DFT results

At the RPBE//rev-vdW-DF2 level, the reaction CH4* → CH3* + H* on Si-terminated C54-TiSi2(111) precovered with 10.3 CH3 per nm² (supercell area of 1.36 nm²) (remark: the layer has a lower arrangement that the search missed; the barrier may be too high, as the path starts above the reactants' lowest state; the surface itself rearranges; counts from the reactant's rearranged layer; the top may be too high, as its layer is in a higher form than the reactant's; may include a further rebuilding of the surface) shows an energy of the activated complex relative to the reactant in the gas phase of 3.96 eV and a transition-state destabilisation relative to the clean surface, both energies referenced to the gas (positive = less stable) of 2.19 eV.

According to PBE0-D3(BJ)//ωB97X-D3(BJ), the electron-induced ion-pair dissociation of gaseous Mn(CF3)(CO)4 into CO⁺ and Mn(CF3)(CO)3⁻ (remark: not checked against measurements; the double hybrid and the other functionals disagree) has a thermodynamic energy threshold E_thr at 0 K of 13.20 eV.